crystal & symmetry & case & theory & remark & result \\
\hline
InRhBr6 & C2 & sheet, 2 layers & r2SCAN+rVV10 & doubtful & m$_h$* (harmonic average over directions) 3.000 mₑ \\
La$_3$Bi$_2$Te (010) surface & Immm & thickness t = 9.8 Å & HSE06 & doubtful & DOS near E$_F$ (about ±0.2 eV) 0.253 states/eV per atom \\
IrPt$_8$ & I4/mmm & - & optB88-vdW & - & calculated band gap 0.00 eV \\
Ag$_3$AsS$_4$ & Pmn2$_1$ & Se substituting for S (SeS) (site 1 of 3), 1-in-16 replacement & PBEsol & - & calculated energy gap between occupied and unoccupied states 0.182 eV \\
TaWN & P3m1 & - & PET-OMAD-S (machine-learned potential) & - & formation energy -0.53 eV/atom \\
SrCuRhSb$_2$ (100) surface & P4/nmm & thickness t = 6.8 Å & WC & - & DOS near E$_F$ (about ±0.2 eV) 0.509 states/eV per atom \\
Y$_2$SiSe & R$\bar{3}$m & - & r2SCAN-L & doubtful: it includes the strain energy of another functional's geometry & formation energy -1.45 eV/atom \\
Sc$_5$TiAs$_6$ & C2/m & - & r2SCAN & - & DOS near E$_F$ (about ±0.4 eV) 0.294 states/eV per atom \\
Sb$_3$AsS$_6$ & - & I substituting for S (IS) (site 4 of 6) in a sheet, 1-in-18 replacement & PBEsol & doubtful & energy of substitution 0.54 eV \\
Ba$_6$Mo$_3$WO$_{18}$ & R3 & - & PET-OMAD-S (machine-learned potential) & - & Voigt–Reuss–Hill shear modulus 27.76 GPa; Hill Young's modulus E$_H$ 74.06 GPa; maximum phonon frequency at Γ (simulation cell) 831.5 cm^-1; enthalpy of mixing ΔH$_{mix}$ from the R$\bar{3}$c end members Ba$_3$W$_2$O$_9$ and Ba$_3$Mo$_2$O$_9$ -0.500 meV atom⁻¹; ν$_H$ 0.334; aggregate compressional wave velocity V$_P$ 4.141 km/s \\
CmCl$_3$ (0001) surface & P6$_3$/m & thickness t = 4.1 Å & PBEsol & - & IP 7.44 eV \\
CaZnP (001) surface & C2/m & thickness t = 12.5 Å & N12 & - & IP 2.69 eV \\
Ba$_4$BiSe$_2$ & I4$_1$/amd & neutral Bi monovacancy (VBi), 28-atom host supercell & r2SCAN+SOC & doubtful: the average over energy may be far from the value at the Fermi level itself, and can even change the other way & DOS near E$_F$ (about ±0.4 eV) 0.795 states/eV per atom \\
CaNi$_2$Zn$_3$ & P6/mmm & - & optB86b-vdW & - & DOS near E$_F$ (about ±0.4 eV) 0.495 states/eV per atom \\
Hf$_4$GaSi & I422 & - & r2SCAN & - & incompressibility 136 GPa \\
Au$_7$Zn & Fm$\bar{3}$m & In substituting for Zn (InZn), 1-in-4 replacement & PBEsol+D3(BJ) & doubtful: it includes the strain energy of another functional's geometry & energy of substitution -0.15 eV \\
TiIrCoGe (100) surface & I$\bar{4}$m2 & thickness t = 9.6 Å & r2SCAN+rVV10 & - & surface energy γ 2.67 J m⁻² \\
ordered Sc$_{0.75}$Ga$_{0.25}$N & Pmmm & Zr substituting for Sc (ZrSc) (site 3 of 4), x_Zr = 16.7% & HSE06 & - & calculated width of the largest electronic gap close to E$_F$ 0.957 eV; calculated energy gap between occupied and unoccupied states 0.000 eV \\
NbW$_3$S$_3$Se$_5$ & Pm & neutral Se monovacancy (VSe) (site 1 of 5), 24-atom supercell, referenced to the pure elements & rVV10 & - & defect formation enthalpy ΔH$_f$ 2.27 eV \\
In2Sb4Te9 & Cm & sheet, 1 layer & HLE17 & doubtful & electron affinity (EA) 5.60 eV \\
GeAs2Te4 & R-3m & Si substituting for Ge, 1 in 4 & r2SCAN+rVV10 & - & a 4.075 angstrom; cell length c 40.32 angstrom; mean distance between the dopant and its 6 nearest neighbours 2.873 angstrom; per-atom volume change ΔV/V$_0$ -0.502 % \\
Y3Sc2In3N8 & C2/m & neutral In vacancy (site 1 of 2), 32-atom cell, from the pure elements & vdW-DF-C09 & doubtful: it includes the strain energy of another functional's geometry & defect formation enthalpy ΔH$_f$ 5.27 eV \\
Cs$_2$SrMnBr$_6$ & P$\bar{3}$m1 & - & r2SCAN & - & calculated width of the largest electronic gap close to E$_F$ 3.104 eV; calculated energy gap between occupied and unoccupied states 3.104 eV \\
Ta7Ir6 & R-3m & - & PBEsol & - & c$_{33}$ 520.9 GPa; c$_{44}$ 99.37 GPa; ν$_H$ 0.298; aggregate compressional wave velocity V$_P$ 4.951 km/s; isotropic aggregate V$_S$ 2.657 km/s; Θ$_D$ (elastic) 349.2 K \\
Li$_3$YAs$_2$ (11$\bar{2}$0) surface & P$\bar{3}$m1 & thickness t = 12.6 Å & vdW-DF3-opt2 & doubtful: it includes the strain energy of another functional's geometry & surface energy γ 1.03 J m⁻² \\
AgInSTe & I212121 & Al substituting for In, 1 in 8 & mBJ & - & calculated width of the largest electronic gap close to E$_F$ 1.294 eV; calculated energy gap between occupied and unoccupied states 1.294 eV \\
K$_2$MgZrSe$_2$S$_2$ & P2/m & - & MVS & - & CBM effective mass 0.69 mₑ \\
TiMo2RuN4 & P-3m1 & (11-20) surface, 4.3 Å film & PBEsol & - & electron work function 3.99 eV \\
Li$_2$O (101) surface & P4$_2$/mnm & thickness t = 10.0 Å & EV93 & - & IP 3.69 eV \\
Ba$_2$CaMoO$_6$ (010) surface & C2/m & thickness t = 11.7 Å & SevenNet-l3i5 (machine-learned potential) & - & surface energy γ 0.82 J m⁻² \\
Ta$_3$V$_3$Si$_2$Ge & P$\bar{6}$ & - & r2SCAN & - & magnetization M 0.41 μB/atom \\
Mn$_2$Ga$_2$Si & - & (0001) surface slab, ≈10-Å-thick layer with the outermost Ga substituted by Al, indices in the ordered crystal's lattice basis & HSE06 & doubtful & electron work function 3.88 eV \\